[r2SCAN+rVV10] La₂Al₂I in P6₃/mmc: net magnetic moment μ = 0.00 Bohr magnetons per atom